DFT results

formula	case	functional	remark	minimum bond length from adsorbed-species carbon to surface rhodium [Å]	minimum bond length from adsorbed-species oxygen to surface boron [Å]	minimum bond length from adsorbed-species oxygen to surface rhodium [Å]	max. C-C bond length (adsorbate) [Å]	longest rhodium-oxygen bond length in the adsorbate [Å]	longest carbon-oxygen bond length in the adsorbate [Å]
Rh(acac)3 adsorbed on Rh(211) precovered with 11.2 B per nm²	1.78 nm² cell, acac: acetylacetonate	rev-vdW-DF2	the surface itself rearranges	2.17	1.42	2.17	1.51	2.04	1.48